compound; system; method; remark; stable charge state at the VBM of amorphous In2O3 [e]; thermodynamically stable charge state for EF at the a-In2O3 CBM [e]
O_i point defect near the interface of a-HfO2 on a-In2O3; at a depth of 2.3 Å in amorphous In2O3 from interface 2, bonded to 1 In + 1 O for q = +2 and to 3 In for q = -2; TASK; "one site in one model; shallow levels aren't counted; the defect moves or rebonds away from this site; its depth differs with its charge"; 2; -2